{"formula": "α-cristobalite SiO2(101) with 4.9 single silanols per nm²", "case": "reaction Si-O-H* + SiCl4 → Si-O-SiCl3* + HCl (next cycle's ligand exchange; following O-H* + SiCl4 → O-SiCl3* + HCl and then O-SiCl3* + H2O → O-SiCl2(OH)* + HCl and then O-SiCl2(OH)* + H2O → O-SiCl(OH)2* + HCl and then O-SiCl(OH)2* + H2O → O-Si(OH)3* + HCl; the grafted Si is bonded to one O of the surface), 1.63 nm² cell", "xc": "r2SCAN+rVV10", "zero-point energy correction to the activation barrier from the adsorbed state [eV]": -0.10, "ZPE(TS) − ZPE(separated reactants) [eV]": -0.09, "zero-point vibrational energy (ZPVE) correction to the adsorption energy prior to reaction [eV]": 0.01, "ΔZPVE from isolated reactants to isolated products [eV]": -0.15}